## orthorhombic Al3 As1 Sb2 (Imm2), (001) biaxial strain, ε = +1.6%
DFT-LDA results
cell parameter a: 4.291 Å
lattice parameter b: 12.86 Å
c-axis length: 5.856 Å
ρ$_{calc}$: 4.105 g/cm^3
mean nearest-neighbor separation: 2.532 Å
distance from antimony to the closest atom in its first coordination shell: 2.645 Å

## orthorhombic ordered Ge$_{0.25}$Si$_{0.75}$ (Fmm2), (100) biaxial strain, ε = +2%
GGA-PBE results
cell parameter a: 3.882 Å
lattice parameter b: 9.723 Å
c-axis length: 9.841 Å
ρ$_{calc}$: 2.805 g/cm^3
mean nearest-neighbor separation: 2.403 Å
distance from germanium to the closest atom in its first coordination shell: 2.427 Å